Task: estimate the harmonic transition-state theory on r2SCAN+rVV10//rev-vdW-DF2 result for CH$_3$OH* → CH$_2$OH* + H* on Cp-precovered Rh(211) (1.7 Cp/nm²) (1.78 nm² surface supercell) (remark: the same calculation in rev-vdW-DF2 missed its lab check on clean surfaces' barriers; the search may have missed a lower arrangement of the layer; the slab's lower magnetic state isn't used).
Answer: log10 of the forward rate constant in s⁻¹ at 200 °C 8.7, log10 of the forward rate constant in s⁻¹ at 300 °C 9.3, log10 of the forward rate constant in s⁻¹ at 400 °C 9.7 and log10 of the backward rate constant in site⁻¹ s⁻¹ at 300 °C and unit coverages 4.5

Task: estimate the harmonic transition-state theory on rev-vdW-DF2 result for CF$_3$CCHC(CF$_3$)O(ads) → CF$_3$CCHC(CF$_2$)O(ads) + F(ads) on Al/Cu-terminated θ-CuAl$_2$(101) (remark: this method missed its lab check on barriers).
Answer: log10 of the forward rate constant in s⁻¹ at 200 °C 10.9, log10 of the forward rate constant in s⁻¹ at 300 °C 11.2, log10 of the forward rate constant in s⁻¹ at 400 °C 11.4 and log10 of the backward rate constant in site⁻¹ s⁻¹ at 300 °C and unit coverages -1.3

Q: What does harmonic transition-state theory on RPBE//rev-vdW-DF2 give for CF$_2$C(OH)CHC(CF$_3$)OH* → CF$_3$C(O)CHC(CF$_2$)OH* + H* on Al/Cu-terminated η2-CuAl(001) (axes b < c < a)?
A: The log10 of the forward rate constant in s⁻¹ at 200 °C is 6.0, the log10 of the forward rate constant in s⁻¹ at 300 °C is 7.3, the log10 of the forward rate constant in s⁻¹ at 400 °C is 8.2, the log10 of the backward rate constant in site⁻¹ s⁻¹ at 300 °C and unit coverages is 0.5 and the log10 of the reaction probability per incident gas molecule at 300 °C is -5.6.

Task: estimate the harmonic transition-state theory on optB88-vdW//rev-vdW-DF2 result for Ni(CH$_2$CHCH$_2$)$_2$* → Ni(CH$_2$CHCH$_2$)* + CH$_2$CHCH$_2$* on Al-terminated Ni$_2$Al$_3$(10$\bar{1}$1) (remark: the same calculation in rev-vdW-DF2 missed its lab check on barriers).
Answer: log10 of the forward rate constant in s⁻¹ at 200 °C 10.3, log10 of the forward rate constant in s⁻¹ at 300 °C 10.7, log10 of the forward rate constant in s⁻¹ at 400 °C 11.0, log10 of the backward rate constant in site⁻¹ s⁻¹ at 300 °C and unit coverages 3.5 and log10 of the reaction probability per incident gas molecule at 300 °C 0.0

Task: estimate the harmonic transition-state theory on optB88-vdW//rev-vdW-DF2 result for Mo(N(CH$_3$)$_2$)4* dissociation to Mo(CH$_3$NCH$_2$)(N(CH$_3$)$_2$)3* + H* on the Mo(321) slab with a pre-existing O adlayer of 10.8 atoms per nm² (1.67 nm² surface supercell) (remark: the same calculation in rev-vdW-DF2 missed its lab check on clean surfaces' barriers; the layer rearranges into a higher form than its reference, and a lower one may exist; may be too fast, as any rise to the separated fragments isn't counted).
Answer: log10 of the forward rate constant in s⁻¹ at 200 °C 7.3, log10 of the forward rate constant in s⁻¹ at 300 °C 8.2, log10 of the forward rate constant in s⁻¹ at 400 °C 8.9 and decadic logarithm of the reactive sticking coefficient at 300 °C in the absence of blocking by the layer 0.0

Q: What does harmonic transition-state theory on RPBE//rev-vdW-DF2 give for bond scission in MoO$_2$Br$_2$* yielding MoO$_2$Br* + Br* on Si-terminated Mo$_3$Si(110) after adsorption of an additional 8.9 Si atoms nm⁻² (1.35 nm² surface supercell) (remark: may be too fast, as any rise to the separated fragments isn't counted)?
A: The log10 of the forward rate constant in s⁻¹ at 200 °C is 11.8, the log10 of the forward rate constant in s⁻¹ at 300 °C is 12.0, the log10 of the forward rate constant in s⁻¹ at 400 °C is 12.1 and the log10 of the reaction probability per incident gas molecule at 300 °C is 0.0.

Task: estimate the harmonic transition-state theory on rev-vdW-DF2 result for the reaction Ru(dmpd)2* → Ru(CH3C(CH)CHC(CH2)CH3)(dmpd)* + H* on Ru(10-15) precovered with 1.2 dmpd per nm² (1.69 nm² cell, dmpd: 2,4-dimethylpentadienyl) (remark: this method missed its lab check on clean surfaces' barriers; an adsorbed state may be short-lived; may be too fast, as any rise to the separated fragments isn't counted).
Answer: log10 of the forward rate constant in s⁻¹ at 200 °C 11.0, log10 of the forward rate constant in s⁻¹ at 300 °C 11.4 and log10 of the forward rate constant in s⁻¹ at 400 °C 11.6

Q: What does harmonic transition-state theory on rev-vdW-DF2 give for the surface step Zn(C$_2$H$_5$)(acac)* → Zn(C$_2$H$_5$)* + acac* on the Co(0001) surface (acac: acetylacetonate) (remark: this method missed its lab check on barriers; a bond is so stretched that an adsorbate may be little more than its pieces; the path may not begin at the reactant's pose; no saddle, as the path falls straight to the products)?
A: The log10 of the forward rate constant in s⁻¹ at 200 °C is 12.3, the log10 of the forward rate constant in s⁻¹ at 300 °C is 12.2 and the log10 of the forward rate constant in s⁻¹ at 400 °C is 12.2.

Q: What does harmonic transition-state theory on optB88-vdW//rev-vdW-DF2 give for CNH(ads) → NH(ads) + C(ads) on HfSi(210) with Si termination, indexed with axes b < c < a (remark: the same calculation in rev-vdW-DF2 missed its lab check on barriers; the surface itself rearranges; a much lower path may exist)?
A: The log10 of the forward rate constant in s⁻¹ at 200 °C is 0.8, the log10 of the forward rate constant in s⁻¹ at 300 °C is 3.0, the log10 of the forward rate constant in s⁻¹ at 400 °C is 4.5 and the log10 of the backward rate constant in site⁻¹ s⁻¹ at 300 °C and unit coverages is -3.7.

Q: What does harmonic transition-state theory on rev-vdW-DF2 give for the reaction SiH3CH3* → CH3* + SiH3* on Si-terminated tetragonal MoSi2(112) precovered with 8.1 Cl per nm² (1.24 nm² cell) (remark: this method missed its lab check on clean surfaces' barriers; the surface itself rearranges; the layer has a lower arrangement that the search missed; the layer rearranges into a higher form than its reference, and a lower one may exist; may include a further rebuilding of the surface)?
A: The log10 of the forward rate constant in s⁻¹ at 200 °C is -15.9, the log10 of the forward rate constant in s⁻¹ at 300 °C is -11.2 and the log10 of the forward rate constant in s⁻¹ at 400 °C is -7.9.

Q: What does harmonic transition-state theory on optB88-vdW//rev-vdW-DF2 give for the reaction SiH2Cl2* → SiHCl2* + H* on Si-terminated NbSi2(10-12) precovered with 3.9 N(CH3)2 per nm² (1.53 nm² cell) (remark: the same calculation in rev-vdW-DF2 missed its lab check on clean surfaces' barriers; an adsorbed state may be short-lived; it may split as it lands; the surface itself rearranges; the layer rearranges into a higher form than its reference, and a lower one may exist; getting through the layer probably has a higher barrier)?
A: The log10 of the forward rate constant in s⁻¹ at 200 °C is 8.7, the log10 of the forward rate constant in s⁻¹ at 300 °C is 9.1 and the log10 of the forward rate constant in s⁻¹ at 400 °C is 9.5.

Task: estimate the harmonic transition-state theory on r2SCAN+rVV10//rev-vdW-DF2 result for the reaction Ir(acac)(CO)2* → Ir(CH3C(O)CC(CH3)O)(CO)2* + H* on Ir(111) precovered with 23.0 B per nm² (1.61 nm² cell, acac: acetylacetonate) (remark: the same calculation in rev-vdW-DF2 missed its lab check on clean surfaces' barriers; the layer has a lower arrangement that the search missed; the search may have missed a lower arrangement of the layer; may be too fast, as any rise to the separated fragments isn't counted).
Answer: log10 of the forward rate constant in s⁻¹ at 200 °C -11.0, log10 of the forward rate constant in s⁻¹ at 300 °C -6.6, log10 of the forward rate constant in s⁻¹ at 400 °C -3.5 and log10 of the reaction probability per incident gas molecule at 300 °C -2.4

Q: What does harmonic transition-state theory on r2SCAN+rVV10//rev-vdW-DF2 give for SiCl$_2$OH* → SiCl$_2$* + OH* on Si-terminated Mo$_5$Si$_3$(110) (remark: the same calculation in rev-vdW-DF2 missed its lab check on barriers)?
A: The log10 of the forward rate constant in s⁻¹ at 200 °C is 6.6, the log10 of the forward rate constant in s⁻¹ at 300 °C is 7.7, the log10 of the forward rate constant in s⁻¹ at 400 °C is 8.6 and the log10 of the backward rate constant in site⁻¹ s⁻¹ at 300 °C and unit coverages is 8.3.

Q: What does harmonic transition-state theory on r2SCAN+rVV10//rev-vdW-DF2 give for the reaction ScCp3* → Sc(cyclo[CCHCHCHCH])Cp2* + H* on Al/Sc-terminated Al3Sc(111) precovered with 6.9 H per nm² (2.03 nm² cell) (remark: the same calculation in rev-vdW-DF2 missed its lab check on clean surfaces' barriers; the surface itself rearranges; the search may have missed a lower arrangement of the layer; only an estimate, as no saddle converged; may be too fast, as any rise to the separated fragments isn't counted)?
A: The log10 of the forward rate constant in s⁻¹ at 200 °C is 6.6, the log10 of the forward rate constant in s⁻¹ at 300 °C is 7.6 and the log10 of the forward rate constant in s⁻¹ at 400 °C is 8.4.

Q: What does harmonic transition-state theory on RPBE//rev-vdW-DF2 give for the reaction PtCl2(CO)2* → PtCl(CO)2* + Cl* on Si-terminated PtSi(011) (axes b < a < c) precovered with 5.7 Cl per nm² (1.58 nm² surface supercell) (remark: the saddle has no imaginary mode on a rigid slab; the surface itself rearranges; the saddle is mainly another motion than the bond's breaking; may be too fast, as any rise to the separated fragments isn't counted; the reactant is unbound in this method, so this means little)?
A: The log10 of the forward rate constant in s⁻¹ at 200 °C is -25.6, the log10 of the forward rate constant in s⁻¹ at 300 °C is -19.3 and the log10 of the forward rate constant in s⁻¹ at 400 °C is -14.8.

Q: What does harmonic transition-state theory on RPBE//rev-vdW-DF2 give for the reaction CH2NC* → CHNC* + H* on Al/Ru-terminated RuAl(110) (remark: the barrier may be far too high, as the path may not begin at the reactant's lowest pose)?
A: The log10 of the forward rate constant in s⁻¹ at 200 °C is 5.9, the log10 of the forward rate constant in s⁻¹ at 300 °C is 7.0, the log10 of the forward rate constant in s⁻¹ at 400 °C is 7.7 and the log10 of the backward rate constant in site⁻¹ s⁻¹ at 300 °C and unit coverages is 7.4.

Q: What does harmonic transition-state theory on optB88-vdW//rev-vdW-DF2 give for the TiSi$_2$(111) surface reaction Si$_3$H$_8$* → SiH$_3$SiHSiH$_3$* + H* (C54 structure, Si-terminated slab, 15.4 at./nm² of preadsorbed F) (1.36 nm² surface supercell) (remark: the same calculation in rev-vdW-DF2 missed its lab check on clean surfaces' barriers; the surface itself rearranges; the layer rearranges into a lower form than its reference; an adsorbed state may be short-lived; it may split as it lands; the layer has a lower arrangement that the search missed; counts from the reactant's rearranged layer; the top may be too high, as its layer is in a higher form than the reactant's; may include a further rebuilding of the surface)?
A: The log10 of the forward rate constant in s⁻¹ at 200 °C is -12.1, the log10 of the forward rate constant in s⁻¹ at 300 °C is -7.9 and the log10 of the forward rate constant in s⁻¹ at 400 °C is -5.0.

Task: estimate the harmonic transition-state theory on RPBE//rev-vdW-DF2 result for the reaction Si2Cl6* → 2 SiCl3* on Co/Si-terminated CoSi(100) precovered with 20.5 Co per nm² (1.17 nm² surface supercell) (remark: it may split as it lands; the path may rise further; only an estimate, as no saddle converged; may be too fast, as any rise to the separated fragments isn't counted; further bonds break past the saddle; the reactant is unbound in this method, so this means little).
Answer: log10 of the forward rate constant in s⁻¹ at 200 °C 11.8, log10 of the forward rate constant in s⁻¹ at 300 °C 11.9 and log10 of the forward rate constant in s⁻¹ at 400 °C 11.9

Q: What does harmonic transition-state theory on r2SCAN+rVV10//rev-vdW-DF2 give for the reaction Hf(MeCp)2* + H* → Hf(MeCp)* + MeCpH* on Hf/N-terminated HfN(100) (MeCpH: 1-methylcyclopentadiene) (remark: the same calculation in rev-vdW-DF2 missed its lab check on barriers; only an estimate, as no saddle converged)?
A: The log10 of the forward rate constant in s⁻¹ at 200 °C, per site at unit coverages is -4.8, the log10 of the forward rate constant in s⁻¹ at 300 °C, per site at unit coverages is -1.6, the log10 of the forward rate constant in s⁻¹ at 400 °C, per site at unit coverages is 0.6 and the log10 of the backward rate constant in site⁻¹ s⁻¹ at 300 °C and unit coverages is 5.7.

Q: What does harmonic transition-state theory on rev-vdW-DF2 give for AlCl3(ads) → AlCl2(ads) + Cl(ads) on Al-terminated Al3Ti(110), CH3CH(CH3)O-precovered at 3.6 nm⁻² (1.4 nm² cell) (remark: this method missed its lab check on clean surfaces' barriers; the layer rearranges into a higher form than its reference, and a lower one may exist; an adsorbed state may be short-lived; no saddle was found on the path; may be too fast, as any rise to the separated fragments isn't counted)?
A: The log10 of the forward rate constant in s⁻¹ at 200 °C is 11.2, the log10 of the forward rate constant in s⁻¹ at 300 °C is 11.6 and the log10 of the forward rate constant in s⁻¹ at 400 °C is 11.8.

Task: estimate the harmonic transition-state theory on optB88-vdW//rev-vdW-DF2 result for the reaction AlCpCl2* → AlCpCl* + Cl* on Al/Co-terminated CoAl(110) (remark: the same calculation in rev-vdW-DF2 missed its lab check on barriers; an adsorbate's ring lies on the surface, and has nearly left its metal).
Answer: log10 of the forward rate constant in s⁻¹ at 200 °C 11.5, log10 of the forward rate constant in s⁻¹ at 300 °C 11.7, log10 of the forward rate constant in s⁻¹ at 400 °C 11.8 and log10 of the backward rate constant in site⁻¹ s⁻¹ at 300 °C and unit coverages 10.7

Q: What does harmonic transition-state theory on r2SCAN+rVV10//rev-vdW-DF2 give for the reaction Ta(N(CH3)2)4(NH3)* → Ta(N(CH3)2)4(NH2)* + H* on N-terminated ε-TaN(10-11) (remark: the same calculation in rev-vdW-DF2 missed its lab check on barriers)?
A: The log10 of the forward rate constant in s⁻¹ at 200 °C is 9.6, the log10 of the forward rate constant in s⁻¹ at 300 °C is 10.2, the log10 of the forward rate constant in s⁻¹ at 400 °C is 10.7 and the log10 of the backward rate constant in site⁻¹ s⁻¹ at 300 °C and unit coverages is -7.0.

Task: estimate the harmonic transition-state theory on r2SCAN+rVV10//rev-vdW-DF2 result for the SiH$_2$Cl$_2$* → SiHCl$_2$* + H* step on IrSi(011) with Si termination, axes b < a < c, and 19.1 Ir per nm² preadsorbed (1.57 nm² surface supercell) (remark: the same calculation in rev-vdW-DF2 missed its lab check on clean surfaces' barriers; the surface itself rearranges; it may split as it lands; the saddle is mainly another motion than the bond's breaking).
Answer: log10 of the forward rate constant in s⁻¹ at 200 °C 11.6, log10 of the forward rate constant in s⁻¹ at 300 °C 11.7 and log10 of the forward rate constant in s⁻¹ at 400 °C 11.8

Task: estimate the harmonic transition-state theory on r2SCAN+rVV10//rev-vdW-DF2 result for dissociation of adsorbed ZrF$_3$ into ZrF$_2$* and F* on Al-terminated ZrAl$_3$(110) (D0₂₃ structure) (remark: the same calculation in rev-vdW-DF2 missed its lab check on barriers).
Answer: log10 of the forward rate constant in s⁻¹ at 200 °C 4.6, log10 of the forward rate constant in s⁻¹ at 300 °C 6.1, log10 of the forward rate constant in s⁻¹ at 400 °C 7.1 and log10 of the backward rate constant in site⁻¹ s⁻¹ at 300 °C and unit coverages 5.8

Task: estimate the harmonic transition-state theory on optB88-vdW//rev-vdW-DF2 result for Al(CH$_3$)$_2$Cl* → Al(CH$_3$)$_2$* + Cl* on Al/Ir-terminated IrAl(110) with 2.9 preadsorbed CH$_2$CHCH$_2$ per nm² (1.02 nm² surface supercell) (remark: the same calculation in rev-vdW-DF2 missed its lab check on clean surfaces' barriers; the layer rearranges into a higher form than its reference, and a lower one may exist; may be too fast, as any rise to the separated fragments isn't counted).
Answer: log10 of the forward rate constant in s⁻¹ at 200 °C -0.6, log10 of the forward rate constant in s⁻¹ at 300 °C 1.7, log10 of the forward rate constant in s⁻¹ at 400 °C 3.3 and decadic logarithm of the reactive sticking coefficient at 300 °C in the absence of blocking by the layer -2.7

Q: What does harmonic transition-state theory on optB88-vdW//rev-vdW-DF2 give for CH$_3$C(CH$_2$)NC(CH$_3$)NCH(CH$_2$)CH$_2$* → CH$_2$CH(CH$_2$)NC(CH$_3$)NC(CH$_2$)CH$_2$* + H* on the Al-terminated NiAl(100) surface (remark: the same calculation in rev-vdW-DF2 missed its lab check on barriers)?
A: The log10 of the forward rate constant in s⁻¹ at 200 °C is 7.1, the log10 of the forward rate constant in s⁻¹ at 300 °C is 8.2, the log10 of the forward rate constant in s⁻¹ at 400 °C is 8.9 and the log10 of the backward rate constant in site⁻¹ s⁻¹ at 300 °C and unit coverages is 2.5.

Task: estimate the harmonic transition-state theory on rev-vdW-DF2 result for the reaction SiH3Cl* → SiH3* + Cl* on Si-terminated MnP-type RhSi(011) (axes b < a < c) precovered with 4.4 PF3 per nm² (1.58 nm² surface supercell) (remark: this method missed its lab check on clean surfaces' barriers; an adsorbed state may be short-lived).
Answer: log10 of the forward rate constant in s⁻¹ at 200 °C -3.5, log10 of the forward rate constant in s⁻¹ at 300 °C -1.0 and log10 of the forward rate constant in s⁻¹ at 400 °C 0.8

Task: estimate the harmonic transition-state theory on RPBE//rev-vdW-DF2 result for the reaction SiHN(CH3)2* → SiN(CH3)2* + H* on Co/Si-terminated CoSi2(110).
Answer: log10 of the forward rate constant in s⁻¹ at 200 °C 12.7, log10 of the forward rate constant in s⁻¹ at 300 °C 12.8, log10 of the forward rate constant in s⁻¹ at 400 °C 12.8 and log10 of the backward rate constant in site⁻¹ s⁻¹ at 300 °C and unit coverages 9.1

Q: What does harmonic transition-state theory on rev-vdW-DF2 give for the reaction SiH4* → SiH3* + H* on Si-terminated TaSi2(10-12) precovered with 3.9 N(CH3)2 per nm² (1.53 nm² cell) (remark: this method missed its lab check on clean surfaces' barriers; the layer rearranges into a higher form than its reference, and a lower one may exist)?
A: The log10 of the forward rate constant in s⁻¹ at 200 °C is 12.9, the log10 of the forward rate constant in s⁻¹ at 300 °C is 13.0, the log10 of the forward rate constant in s⁻¹ at 400 °C is 13.0 and the decadic logarithm of the reactive sticking coefficient at 300 °C in the absence of blocking by the layer is -1.6.

Task: estimate the harmonic transition-state theory on rev-vdW-DF2 result for Br transfer to the surface (TaBr$_5$* → TaBr$_4$* + Br*) on the Al-terminated Al$_3$Ta(110) slab with a preadsorbed H layer of 17.2 atoms nm⁻² (1.4 nm² surface supercell) (remark: this method missed its lab check on clean surfaces' barriers; the surface itself rearranges; the layer rearranges into a higher form than its reference, and a lower one may exist; it may split as it lands; the saddle has no imaginary mode on a rigid slab; the search may have missed a lower arrangement of the layer; may include a further rebuilding of the surface; the saddle is mainly another motion than the bond's breaking; may be too fast, as any rise to the separated fragments isn't counted).
Answer: log10 of the forward rate constant in s⁻¹ at 200 °C 10.0, log10 of the forward rate constant in s⁻¹ at 300 °C 10.4 and log10 of the forward rate constant in s⁻¹ at 400 °C 10.7

Task: estimate the harmonic transition-state theory on rev-vdW-DF2 result for Ni(CH$_2$CHCH$_2$)* + O* -> Ni(CH$_2$CHCH)* + OH* on Ni (111) (remark: this method missed its lab check on barriers).
Answer: log10 of the forward rate constant in s⁻¹ at 200 °C, per site at unit coverages 0.3, log10 of the forward rate constant in s⁻¹ at 300 °C, per site at unit coverages 2.4, log10 of the forward rate constant in s⁻¹ at 400 °C, per site at unit coverages 3.8 and log10 of the backward rate constant in site⁻¹ s⁻¹ at 300 °C and unit coverages 3.8

Q: What does harmonic transition-state theory on r2SCAN+rVV10//rev-vdW-DF2 give for the reaction Si3H8* → SiH3SiHSiH3* + H* on Ru/Si-terminated CsCl-type RuSi(110) precovered with 3.1 PF3 per nm² (0.97 nm² cell) (remark: the same calculation in rev-vdW-DF2 missed its lab check on clean surfaces' barriers; an adsorbate has partly split; it may split as it lands)?
A: The log10 of the forward rate constant in s⁻¹ at 200 °C is 6.4, the log10 of the forward rate constant in s⁻¹ at 300 °C is 7.5 and the log10 of the forward rate constant in s⁻¹ at 400 °C is 8.3.